Simulation summary

Calculations on a shorted capacitor of polar (Pca21) Hf0.5Zr0.5O2 (001) between Ti-ended TiN(111) electrodes (8 cation planes thick, ordered alloy, rock-salt TiN strained to fit the film, abrupt single-domain model, polarization counted from cubic fluorite, with V in place of all the outermost cations and 1/2 O added for each outermost cation at its top interface, polarized away from the top interface, planes counted from the interface that the polarization points away from) with r2SCAN+rVV10 (remark: not checked against measurements; some inner layers became distorted) yield a cation–anion polar displacement along the film normal in cation plane 1 of 0.15 Å, a cation–anion polar displacement along the film normal in cation plane 2 of 0.10 Å, a cation–anion polar displacement along the film normal in cation plane 3 of 0.18 Å, a cation–anion polar displacement along the film normal in cation plane 4 of 0.19 Å, a cation–anion polar displacement along the film normal in cation plane 5 of 0.19 Å and a cation–anion polar displacement along the film normal in cation plane 6 of 0.19 Å.

With r2SCAN+rVV10, we obtain for a wurtzite-type Al₀.₈₆Sc₀.₁₄N(0001) capacitor with Ta-terminated TaN(111) electrodes at zero bias (thickness 8 cation layers, zigzag-chain ordering of the minority cation, B1-TaN strained to the film's in-plane lattice, single domain, abrupt interfaces, P pointing from the first layer to the last) (remark: not checked against measurements; an electrode reconstructed) a cation–anion polar displacement along the film normal in cation plane 1 of 0.53 Å, a cation–anion polar displacement along the film normal in cation plane 2 of 0.56 Å, a cation–anion polar displacement along the film normal in cation plane 3 of 0.56 Å, a cation–anion polar displacement along the film normal in cation plane 4 of 0.56 Å, a cation–anion polar displacement along the film normal in cation plane 5 of 0.56 Å and a cation–anion polar displacement along the film normal in cation plane 6 of 0.56 Å.

With r2SCAN+rVV10, we obtain for a short-circuited Pt(111)/wurtzite Al₀.₆₇Sc₀.₃₃N(0001)/Pt(111) capacitor (8 cation planes thick, ordered alloy with zigzag chains of the rarer cation, fcc Pt strained to fit the film, abrupt single-domain model, with Ru in place of the metal of the electrode's first plane at its top interface, polarized toward the top interface, planes counted from the interface that the polarization points away from) (remark: not checked against measurements) a cation–anion polar displacement along the film normal in cation plane 1 of 0.43 Å, a cation–anion polar displacement along the film normal in cation plane 2 of 0.51 Å, a cation–anion polar displacement along the film normal in cation plane 3 of 0.51 Å, a cation–anion polar displacement along the film normal in cation plane 4 of 0.50 Å, a cation–anion polar displacement along the film normal in cation plane 5 of 0.50 Å and a cation–anion polar displacement along the film normal in cation plane 6 of 0.50 Å.

With r2SCAN+rVV10, we obtain for a shorted capacitor of tetragonal (P4mm) PbTiO3 (001) on SrO-ended SrRuO3(001) and under Al(001) (17 cation planes thick, ending in TiO2, cubic perovskite SrRuO3 and fcc Al strained to fit the film, abrupt single-domain model, polarized away from the top interface, reached by spontaneous reversal from the opposite polarity, planes counted from the interface that the polarization points away from) (remark: not checked against measurements; an electrode reconstructed) a cation–anion polar displacement along the film normal in cation plane 1 of 0.44 Å, a cation–anion polar displacement along the film normal in cation plane 2 of 0.52 Å, a cation–anion polar displacement along the film normal in cation plane 3 of 0.37 Å, a cation–anion polar displacement along the film normal in cation plane 4 of 0.49 Å, a cation–anion polar displacement along the film normal in cation plane 5 of 0.35 Å and a cation–anion polar displacement along the film normal in cation plane 6 of 0.46 Å.

Calculations on tetragonal (P4mm) BaTiO₃(001) sandwiched between short-circuited Pt(001) electrodes (film of 17 cation layers with BaO ends, face-centred cubic Pt in-plane strained to the film, abrupt, one domain, complete Pb substitution of the top interface's outermost cations, polarization pointing away from the top interface, planes numbered from the interface that P points away from) with r2SCAN+rVV10 (remark: not checked against measurements) yield a cation–anion polar displacement along the film normal in cation plane 1 of 0.31 Å, a cation–anion polar displacement along the film normal in cation plane 2 of 0.08 Å, a cation–anion polar displacement along the film normal in cation plane 3 of 0.18 Å, a cation–anion polar displacement along the film normal in cation plane 4 of 0.15 Å, a cation–anion polar displacement along the film normal in cation plane 5 of 0.15 Å and a cation–anion polar displacement along the film normal in cation plane 6 of 0.15 Å.

Calculations on a short-circuited W(110)/wurtzite ZnO(0001)/W(110) capacitor (8 cation planes thick, bcc W strained to fit the film, single domain, planes counted from the interface that the polarization points away from) with r2SCAN+rVV10 (remark: not checked against measurements; an interface reacted) yield a cation–anion polar displacement along the film normal in cation plane 1 of 0.98 Å, a cation–anion polar displacement along the film normal in cation plane 2 of 0.67 Å, a cation–anion polar displacement along the film normal in cation plane 3 of 0.65 Å, a cation–anion polar displacement along the film normal in cation plane 4 of 0.63 Å, a cation–anion polar displacement along the film normal in cation plane 5 of 0.62 Å and a cation–anion polar displacement along the film normal in cation plane 6 of 0.62 Å.

With r2SCAN+rVV10, we obtain for a shorted capacitor of polar (Pca21) Hf0.5Zr0.5O2 (111) between Rh(111) electrodes (6 cation planes thick, ordered alloy, fcc Rh strained to fit the film, abrupt single-domain model, polarization counted from cubic fluorite, with 1/2 O added and 1/2 H added for each outermost cation at its top interface, polarized toward the top interface, planes counted from the interface that the polarization points away from) (remark: not checked against measurements) a cation–anion polar displacement along the film normal in cation plane 1 of 0.16 Å, a cation–anion polar displacement along the film normal in cation plane 2 of 0.20 Å, a cation–anion polar displacement along the film normal in cation plane 3 of 0.19 Å, a cation–anion polar displacement along the film normal in cation plane 4 of 0.19 Å, a cation–anion polar displacement along the film normal in cation plane 5 of 0.19 Å and a cation–anion polar displacement along the film normal in cation plane 6 of 0.24 Å.

Calculations on tetragonal (P4mm) PbZr₀.₅Ti₀.₅O₃(001) sandwiched between short-circuited Au(001) electrodes (17 cation planes thick, ending in PbO, ordered alloy, fcc Au strained to fit the film, abrupt single-domain model, planes counted from the interface that the polarization points away from) with r2SCAN+rVV10 (remark: not checked against measurements) yield a cation–anion polar displacement along the film normal in cation plane 1 of 0.45 Å, a cation–anion polar displacement along the film normal in cation plane 2 of 0.27 Å, a cation–anion polar displacement along the film normal in cation plane 3 of 0.42 Å, a cation–anion polar displacement along the film normal in cation plane 4 of 0.31 Å, a cation–anion polar displacement along the film normal in cation plane 5 of 0.42 Å and a cation–anion polar displacement along the film normal in cation plane 6 of 0.31 Å.

With r2SCAN+rVV10, we obtain for a short-circuited Cu(111)/wurtzite Zn₀.₆₇Mg₀.₃₃O(0001)/Cu(111) capacitor (single-domain ordered alloy film of 8 cation planes, less abundant cation in zigzag chains, atomically sharp contacts to fcc copper strained to the film, first plane at the interface P points away from) (remark: not checked against measurements) a cation–anion polar displacement along the film normal in cation plane 1 of 0.60 Å, a cation–anion polar displacement along the film normal in cation plane 2 of 0.61 Å, a cation–anion polar displacement along the film normal in cation plane 3 of 0.62 Å, a cation–anion polar displacement along the film normal in cation plane 4 of 0.62 Å, a cation–anion polar displacement along the film normal in cation plane 5 of 0.62 Å and a cation–anion polar displacement along the film normal in cation plane 6 of 0.61 Å.